Computed values

Al₂Te₂Se (Cc, #9)
functional: r2SCAN+rVV10
formation energy: -0.67 eV per atom

Ba31LaTi7BN32 (P1)
functional: r2SCANh
formation energy: -0.98 eV per atom

Al₂In₂Zn₃CdAs₄S₄ (Cmm2, #35)
functional: r2SCAN
formation energy: -0.69 eV per atom

W₄Na₁₅O₂₀ (P-1, #2)
functional: r2SCANh
formation energy: -2.12 eV per atom